Crystal	Symmetry	System	Method	Remark	Result
the transition state of the gas-phase protolysis MoCl5 + HN(CH3)2 → Mo(N(CH3)2)Cl4 + HCl	-	doublet path	ωB97X-D3(BJ)	-	incipient H–Cl bond distance 1.43 Å; MBO(H···Cl) for the bond being formed 0.68
gas-phase dissociative electron attachment e⁻ + ZrCp2Me2 → ZrCpMe2⁻ + Cp	-	-	PBE0-D3(BJ)//ωB97X-D3(BJ)	not checked against measurements; a ground state's spin is unsure	thermochemical threshold at 0 K 3.99 eV
amorphous Ga-Zn oxide (Ga:Zn = 1:2)	-	Zn atom (neighbours O at 1.94, 1.95, 1.98 and 2.04 Å; nearest metal Zn at 2.76 Å; 2.41 Å from the defect) at interstitial H (charge 0; as H on metal; nearest metals Zn at 1.8 Å, Zn at 2.3 Å, Zn at 2.4 Å, Ga at 2.7 Å and Ga at 2.8 Å)	LAK on r²SCAN geometries	a learned potential made the glass; the structure isn't a minimum in HSE06; the isotropic part lacks core polarization; this form is never the stable one in HSE06	⁶⁷Zn Fermi contact coupling constant -10.0 MHz; smallest-magnitude principal value of the ⁶⁷Zn hyperfine tensor -8.2 MHz; ⁶⁷Zn hyperfine principal value (intermediate in magnitude) -10.7 MHz; principal ⁶⁷Zn hyperfine coupling constant of largest magnitude -11.3 MHz
α-cristobalite SiO₂(101) slab with single (Q3) silanols at a coverage of 4.9 nm⁻²	-	C atom (in C4H10AlO4; bonded to 2 O and 2 C) of the adsorbed product of the step O-AlMe(OiPr)* + O3 → O-AlMe(OCMe2-OOOH)* (earlier: AlMe2(OiPr) monomer binds at O-H and loses Me as CH4), adsorption density 0.61 nm⁻²	HSE06 ΔSCF on r²SCAN+rVV10 geometries	not checked against measurements; the product may have lower forms	C 1s CLS (zero at C attached to H, O and 2 C in gas-phase Me2AlOiPr) 1.49 eV
amorphous Si3N4 with 4.3 F and 4.3 NH per nm²	-	etch step (*N)2SiF2 + CH3F(g) → (*N)SiF3 + *N(CH3) (CH3F breaking the Si-N back bond; once the site has reacted with 1 HF), at the Si that starts bonded to F at 1.58, F at 1.58, N at 1.72 and N at 1.74 Å, whose 1.72 Å bond breaks, 1.16 nm² cell	rev-vdW-DF2//r²SCAN+rVV10	not checked against measurements; its edge-sharing tetrahedra may be unusually reactive; one patch of a glass that a learned potential made; one site of one small amorphous model; the surface is metastable, as it has a lower form	E(product) − E(separated reactants) -0.91 eV
gallium(III) nitride	-	Os_Ga center, spin state with total moment 2 μB for defect charge +3 and 1 μB for defect charge +2	r²SCAN + one-dimensional multiphonon theory with HSE06 coupling	the repulsion is overstated; such values missed their lab check badly, and real capture can be far faster	hole capture cross-section σ_p at 300 K via direct multiphonon emission, defect charge q = +2 before capture 3.3e-22 cm²
O impurity at an interstitial site in the Σ75 asymmetric GB of fcc Ir, θ = 52.2°, (3 4̄ 0)/(2 1̄1 10)	-	rank 3 among 132 sites, lowest MLIP energy first, solute density 0.9 nm⁻²	r2SCAN	not checked against measurements	segregation energy relative to the most stable bulk Ir site (negative = bound) -1.77 eV
rutile stannic oxide	P4₂/mnm, #136	Cu_Sn center	r²SCAN with HSE06 band edges	this method missed its lab check	highest stable charge state 1 e; lowest stable charge state q -1 e
gas-phase reaction ScCp2F → ScCp2 + F	-	-	a collision-limit estimate on ωB97M-V//PBE0-D3(BJ)	not checked against measurements	log10 of an upper bound on the high-pressure rate constant in s⁻¹ at 200 °C -50.7; log10 of an upper bound on the high-pressure rate constant in s⁻¹ at 300 °C -38.9; log10 of an upper bound on the high-pressure rate constant in s⁻¹ at 400 °C -30.6
low-density non-crystalline InGaZnO₄ (mass density 5.24 g/cm³)	-	O atom (bonded to 2 In, 1 Ga and 1 Zn; 3.58 Å from the defect) at an O vacancy holding two H (charge 0; as two H on metals; the missing O was bonded to 2 Ga and 2 Zn; nearest metals Ga at 1.8 Å, Zn at 2.1 Å, Ga at 2.7 Å, Zn at 2.7 Å and Zn at 3.6 Å)	HSE06 on r²SCAN geometries	such values missed their lab check; a learned potential made the glass; includes a lasting rearrangement of the glass	C_Q (e²qQ/h) of ¹⁷O 2.94 MHz
amorphous indium gallium zinc oxide with an atomic ratio of In:Ga:Zn = 4:2:3	-	In atom (neighbours O at 2.12, 2.13, 2.15 and 2.22 Å; H at 1.87 Å; nearest metal In at 3.10 Å; 1.87 Å from the defect) at an O vacancy holding one H (charge +1; as H on metal; the missing O was bonded to 2 In and 1 Zn; nearest metals In at 2.0 Å, Zn at 2.1 Å, In at 2.1 Å, Ga at 3.5 Å and In at 3.5 Å)	HSE06 on r²SCAN geometries	such values missed their lab check, which had only other elements; a learned potential made the glass	¹¹⁵In C_Q 165 MHz; η_Q 0.66
0.50 ML O/Mo(110) in the (2×1) phase (3-fold hollow sites)	-	reaction SiMe3(NMe2) → SiMe3* + NMe2* (SiMe3(NMe2) = (dimethylamino)trimethylsilane), surface cell area 1.12 nm²	RPBE//r²SCAN+rVV10	not checked against measurements	reaction energy before product desorption, relative to the separated reactants 0.50 eV
t-phase (P42/nmc) HfO₂ with Si dopants on 12.5% of cation sites filling adjacent cation planes in turn, planes normal to b in the polar phase	-	unstrained Hf₂₈Si₄O₆₄ supercell	r²SCAN+rVV10	-	effective coordination number around Si 4.0; mean interatomic distance from Si to its bonded neighbors 1.666 Å; effective coordination number around Hf 6.8; mean interatomic distance from Hf to its bonded neighbors 2.142 Å; effective coordination number around O 2.8; mean interatomic distance from O to its bonded neighbors 2.016 Å
P42/mnm phase of SnO₂ in which molybdenum substitutes for 3.12% of the tin atoms (8.6×10²⁰ dopants per cm³)	-	periodic dopants in charge state q = 0, undoped lattice parameters from r2SCAN, w/o SOC	LAK on r²SCAN geometries	not checked against measurements	root-mean-square matrix element for electron scattering by dopants, multiplied by the cell volume, at wavevector transfer 0.66 Å⁻¹ and 1.28 eV from the band edge 76 eV Å³
bare (110) face of tungsten	-	reaction Mo(cht)(CO)3 → C10H7MoO3* + H* (by C-H scission; Mo(cht)(CO)3 = tricarbonyl(cycloheptatriene)molybdenum) at a full inhibitor layer of trimethoxy(propyl)silane (bound by Si(nPr)(OMe)3 → SiC5H13O2* + CH2O* + ½ H2; 2.0 per nm²), surface cell area 1.48 nm²	optB88-vdW//r²SCAN+rVV10	not checked against measurements; an unconfirmed saddle; the inhibitors move aside, over an unknown barrier	TS energy relative to separated reactants 1.27 eV; activation barrier from the adsorbed state 2.34 eV; change in transition-state energy on inhibition, inhibited minus uninhibited, most favourable site on each surface 5.98 eV
gaseous N-methylmethanimine (MeNCH2)	-	C atom (bonded to 2 H and N), isolated, in vacuum	r²SCAN on r²SCAN+rVV10 geometries	-	net Bader charge of the carbon atom in the ground state 0.73 e; Bader charge of C with the core hole (hole charge included) -0.45 e
Zr-substituted HfO₂ with the tetragonal P42/nmc structure and an Zr cation fraction of 50%	-	no applied stress, one SQS realization with cell contents Hf₁₆Zr₁₆O₆₄	r2SCAN	the same calculation in r2SCAN+rVV10 missed its lab check; functionals disagree widely	direction-averaged clamped-strain static permittivity 78.0; minimum principal static dielectric constant (clamped, constant strain) 17.5; intermediate principal static dielectric constant at constant strain 105.5; highest principal static k value at fixed strain 110.9
cubic indium sesquioxide	-	Co_In center, In position of site symmetry S₆, charge state 0, defect density 1E20/cm³	r²SCAN + T-matrix and Boltzmann transport	this method missed its lab check	average inverse relaxation time for phonon-defect scattering at 0.5 THz 0.012 ns⁻¹; average inverse relaxation time for phonon-defect scattering at 1 THz 0.17 ns⁻¹; average inverse relaxation time for phonon-defect scattering at 1.5 THz 0.79 ns⁻¹; average inverse relaxation time for phonon-defect scattering at 2 THz 2.6 ns⁻¹; average inverse relaxation time for phonon-defect scattering at 3 THz 27 ns⁻¹; average inverse relaxation time for phonon-defect scattering at 4 THz 35 ns⁻¹
elemental silicon	-	Scᵢ center, spin state with total moment 2 μB for defect charge +1 and 3 μB for defect charge 0	r2SCAN	the spin is unsure; such barriers missed their lab check, and real ones can be far lower	activation barrier for capture of an electron at charge +1, Marcus model 0.10 eV; ΔE_b for h⁺ capture (Marcus), initial charge state 0 1.69 eV
reaction Ti(N(CH3)2)2Cl2* → Ti(N(CH3)2)Cl2* + N(CH3)2* on Al-terminated γ-TiAl(110)	-	-	rev-vdW-DF2	this method puts whole depositions too far uphill	reaction energy at infinite separation of the adsorbed species 0.03 eV
O vacancy holding two H in amorphous In-Zn oxide (In:Zn = 1:5)	-	-	HISS	a learned potential made the glass; not checked against measurements	std. dev. of the charge-state transition level ε(+2/0) over sites 0.16 eV; standard deviation of the (+2/0) charge transition level over sites, after any downhill hop in each charge state 0.18 eV
isolated Cr⁰–Se⁰ atom pair	-	state: lowest found, energy reference: free atoms	scalar-relativistic CCSD(T)	not checked against measurements	pair interaction energy at an interatomic distance of 0.9 Å 175.6 eV; pair interaction energy at an interatomic distance of 1 Å 109.7 eV; pair interaction energy at an interatomic distance of 1.1 Å 69.30 eV; pair interaction energy at an interatomic distance of 1.2 Å 43.88 eV; pair interaction energy at an interatomic distance of 1.3 Å 27.40 eV; pair interaction energy at an interatomic distance of 1.4 Å 16.49 eV
formation of the TiH⁺/H⁻ ion pair in electron collisions with free TiH₂ molecules	-	-	PBE0-D3(BJ)//ωB97X-D3(BJ)	not checked against measurements	thermochemical threshold at 0 K 8.66 eV
clean Si(001)-(2×1) under −3.0% biaxial strain	-	reaction 2 Bi (top layer) → Bi2(g) + a dimer vacancy (desorption of a group V dimer) at the two atoms of one dimer (bare Bi and bare Bi), 2.22 nm² supercell	r²SCAN+rVV10	-	zero-point energy correction to the reaction energy to the separated products -0.08 eV
hydroxylated ZrO₂(1̄11) in the monoclinic phase, with 4.5 bridging OH/nm²	-	reaction C4H9O2* + H2O → C4H10O2 + OH* at a full inhibitor layer of butanal (bound by butanal + H* → C4H9O*; 3.0 per nm²), surface cell area 1.33 nm²	HSE06-D3(BJ)//r²SCAN+rVV10	r2SCAN+rVV10 missed its lab check on layers' densities and losses; a higher saddle may lie on the way	activation barrier from the adsorbed state 1.29 eV; TS energy relative to separated reactants 0.08 eV
an N dangling bond (backed by three Ga) near the interface of Si3N4 on the polar faces of Al0.25Ga0.75N	-	0.9 Å into the Al0.25Ga0.75N from interface 2, the N face, (000-1), of Al0.25Ga0.75N against Si3N4, total charge 0, reaction: N• + H2 → N-H + H	r2SCAN	one path at one site in one model; the released atom ends up bonded, not free; the start is hardly a minimum; not checked against measurements	forward activation energy 0.01 eV; reaction energy ΔE_r (E_FS − E_IS) -1.05 eV
polar orthorhombic (Pca21) Hf₀.₅Zr₀.₅O₂ with Sr on 3.12% of the cation sites and compensating vacancies on 1.56% of the O sites	-	(001)-oriented film, ε = +1% (biaxial), one Zr₁₆Hf₁₅SrO₆₃ special quasirandom structure, monodomain, x1 along the long cell axis, x3 along P referenced to fluorite	LDA	not checked against measurements	effective thin-film piezoelectric coefficient d33,f (substrate-clamped, along the surface normal) -5.19 pm/V
clean TiN(100) surface	-	reaction [C5H9O2]* + Ru(tmm)(CO)3 → [C5H9O2]Ru(tmm)(CO)2* + CO (Ru(tmm)(CO)3 = tricarbonyl(trimethylenemethane)ruthenium) at a full inhibitor layer of pivalic acid (bound by tBuCOOH → C5H9O2* + ½ H2; 3.9 per nm²), 1.78 nm² surface unit cell, gas-phase pressure of 10 Pa	transition-state theory on optB88-vdW//r²SCAN+rVV10	not checked against measurements; from a constrained structure, not a true saddle; its electronic state is in doubt; the reference layer relaxed to a lower form; with estimated vibrations	log10 of the surface reaction rate constant relative to the adsorbed state, k in s⁻¹, T = 250 °C -75.4
gas-phase reaction MoO2Et2 → MoO2HEt + C2H4	-	-	PBE0-D3(BJ)	not checked against measurements	reaction enthalpy change, ΔH_rxn (298 K) 135.3 kJ mol⁻¹; entropy change of the reaction at 298 K and 1 bar 137 J/(mol K)
initially bare Si0.5Ge0.5(100), with buckled dimers (p(2×2)), after adsorbing 16.3 F per nm²	-	removal of one surface atom as GeF(g), 1.23 nm² cell	HSE06//r²SCAN+rVV10	not checked against measurements; a rebuilt layer, which a real surface needn't reach; an upper bound; one random arrangement of the alloy	ΔE_rem (minimum over sites found, any ligands supplied by the surface) 3.05 eV
gas-phase dissociative electron attachment e⁻ + GeMe(NH2)2 → GeMe(NH2) + NH2⁻	-	-	PBE0-D3(BJ)//ωB97X-D3(BJ)	not checked against measurements	thermochemical threshold at 0 K 1.38 eV
dissociation of adsorbed Al(C₂H₅)I₂ into Al(C₂H₅)I* and I* on Al-terminated Al₃Ti(110)	-	-	r²SCAN+rVV10//rev-vdW-DF2	the same calculation in rev-vdW-DF2 missed its lab check	transition-state energy relative to the adsorbed reactant 0.03 eV; transition-state energy relative to the gas-phase reactant -2.12 eV